Calculated properties

## CsKNa2TeSe (space group Pm)
HSE results
calculated bandgap: 2.7 eV